r²SCAN run on La-doped polar orthorhombic HfO₂ (Pca2₁) with La on 6.25% of cation sites and charge-compensating vacancies on 1.56% of O sites, stress-free, one quasi-random Hf30La2O63 cell, single domain, axis 1 the long one and 3 along the polarization as counted from fluorite (remark: not checked against measurements) finished: piezoelectric coefficient d33 = -1.8 pm/V, piezoelectric coefficient d31 = -4.3 pm/V, piezoelectric coefficient d32 = -2.1 pm/V, piezoelectric coefficient d15 = -5.0 pm/V, piezoelectric coefficient d24 = 6.1 pm/V, effective piezoelectric coefficient d33,f of a clamped film along c = -3.62 pm/V
PBEsol run on polar orthorhombic (Pca2_1) HfO₂, Y on 12.5% of cation sites, Si on 6.25% of cation sites, compensating O vacancies on 3.12% of O sites, stress-free, one quasi-random Hf26Y4Si2O62 cell, single domain, axis 1 the long one and 3 along the polarization as counted from fluorite (remark: not checked against measurements; the polar phase is strongly distorted; functionals disagree widely) finished: piezoelectric coefficient d33 = -3.0 pm/V, effective piezoelectric coefficient d33,f of a clamped film along c = -5.36 pm/V
HSE06 run on wurtzite Al₀.₇₅Sc₀.₂₅N containing 16.7 at.% yttrium relative to total cations, stress-free, one quasi-random Al28Sc12Y8N48 cell, single domain (remark: the same calculation in r2SCAN+rVV10 missed its lab check) finished: piezoelectric coefficient d33 = 27.5 pm/V, piezoelectric coefficient d31 = -10.5 pm/V, piezoelectric coefficient d15 = -3.1 pm/V, effective piezoelectric coefficient d33,f of a clamped film along c = 13.40 pm/V
r2SCAN+rVV10 run on columnar-ordered Y-substituted wurtzite AlN (Y on 25% of cation sites, filled columns parallel to the c axis), stress-free, Al36Y12N48 cell, single domain (remark: this method missed its lab check) finished: piezoelectric coefficient d33 = 9.3 pm/V, piezoelectric coefficient d31 = -4.0 pm/V, piezoelectric coefficient d15 = -4.8 pm/V, effective piezoelectric coefficient d33,f of a clamped film along c = 6.35 pm/V
LDA run on Mn-doped polar orthorhombic Hf₀.₅Zr₀.₅O₂ (Pca2₁) with Mn on 6.25% of cation sites and charge-compensating vacancies on 3.12% of O sites, stress-free, one quasi-random Hf15Zr15Mn2O62 cell, single domain, axis 1 the long one and 3 along the polarization as counted from fluorite (remark: not checked against measurements) finished: piezoelectric coefficient d33 = -2.4 pm/V, piezoelectric coefficient d31 = -0.5 pm/V, piezoelectric coefficient d32 = -2.8 pm/V, piezoelectric coefficient d15 = -1.2 pm/V, piezoelectric coefficient d24 = 8.8 pm/V, effective piezoelectric coefficient d33,f of a clamped film along c = -3.59 pm/V
PBEsol run on polar orthorhombic (Pca2_1) HfO₂, Gd on 12.5% of cation sites, Ge on 6.25% of cation sites, compensating O vacancies on 3.12% of O sites, stress-free, one quasi-random Hf26Gd4Ge2O62 cell, single domain, axis 1 the long one and 3 along the polarization as counted from fluorite (remark: not checked against measurements) finished: piezoelectric coefficient d33 = -1.7 pm/V, piezoelectric coefficient d31 = 1.2 pm/V, piezoelectric coefficient d32 = -1.9 pm/V, piezoelectric coefficient d15 = 6.6 pm/V, piezoelectric coefficient d24 = 17.2 pm/V, effective piezoelectric coefficient d33,f of a clamped film along c = -1.98 pm/V
r²SCAN run on Gd-doped polar orthorhombic ZrO₂ (Pca2₁) with Gd on 18.8% of cation sites and charge-compensating vacancies on 4.69% of O sites, stress-free, one quasi-random Zr26Gd6O61 cell, single domain, axis 1 the long one and 3 along the polarization as counted from fluorite (remark: not checked against measurements; the polar phase is strongly distorted; a more distorted form of the stress-free polar phase is lower; linear only in small strains; functionals disagree widely) finished: piezoelectric coefficient d33 = -0.5 pm/V, effective piezoelectric coefficient d33,f of a clamped film along c = -0.81 pm/V
r2SCAN+rVV10 run on wurtzite Al0.67Sc0.33N with Zn on 2.08% of the cation sites and Ti on 2.08% of the cation sites, stress-free, one quasi-random Al30Sc16TiZnN48 cell, single domain (remark: this method missed its lab check) finished: piezoelectric coefficient d33 = 25.3 pm/V, piezoelectric coefficient d31 = -8.9 pm/V, piezoelectric coefficient d15 = -2.3 pm/V, effective piezoelectric coefficient d33,f of a clamped film along c = 13.29 pm/V
LDA run on polar orthorhombic (Pca21) ZrO2 with Yb on 18.8% of the cation sites and compensating vacancies on 4.69% of the O sites, stress-free, one quasi-random Zr26Yb6O61 cell, single domain, axis 1 the long one and 3 along the polarization as counted from fluorite (remark: not checked against measurements; the polar phase is strongly distorted; functionals disagree widely) finished: piezoelectric coefficient d33 = -0.9 pm/V, effective piezoelectric coefficient d33,f of a clamped film along c = -0.59 pm/V
r2SCAN+rVV10 run on Mg/W co-substituted wurtzite AlN with cation-site fractions of 6.25% Mg and 2.08% W, stress-free, one quasi-random Al44Mg3WN48 cell, single domain (remark: this method missed its lab check) finished: piezoelectric coefficient d33 = 6.6 pm/V, piezoelectric coefficient d31 = -2.5 pm/V, piezoelectric coefficient d15 = -2.6 pm/V, effective piezoelectric coefficient d33,f of a clamped film along c = 4.96 pm/V
r²SCAN run on Mg/Ge co-substituted wurtzite AlN with cation-site fractions of 25% Mg and 25% Ge, stress-free, one quasi-random Al24Mg12Ge12N48 cell, single domain (remark: the same calculation in r2SCAN+rVV10 missed its lab check) finished: piezoelectric coefficient d33 = 5.0 pm/V, piezoelectric coefficient d31 = -2.2 pm/V, piezoelectric coefficient d15 = -2.9 pm/V, effective piezoelectric coefficient d33,f of a clamped film along c = 3.76 pm/V
HSE06 run on wurtzite Al₀.₆₇Sc₀.₃₃N containing 8.33 at.% yttrium relative to total cations, stress-free, one quasi-random Al28Sc16Y4N48 cell, single domain (remark: the same calculation in r2SCAN+rVV10 missed its lab check) finished: piezoelectric coefficient d33 = 27.5 pm/V, piezoelectric coefficient d31 = -10.2 pm/V, piezoelectric coefficient d15 = -2.7 pm/V, effective piezoelectric coefficient d33,f of a clamped film along c = 13.58 pm/V